DFT results

With r²SCAN, we obtain for rhombohedral LuZrPSe (R3m) (with the lattice vectors of ScZrPSe) an in-plane ρλ product of 33.68 10⁻¹⁶ Ω m² and an out-of-plane (c-axis) ρλ product of 78.99 10⁻¹⁶ Ω m².
Calculations on cubic Mo (molybdenum) (Im3̄m) (+3% uniaxial strain parallel to [001]) with r²SCAN yield an in-plane ρλ product of 6.312 10⁻¹⁶ Ω m², an out-of-plane (c-axis) ρλ product of 6.312 10⁻¹⁶ Ω m², an E_strained − E_unstrained of 17.20 meV per atom and a uniaxial stress σ (positive in tension) of 11.45 GPa.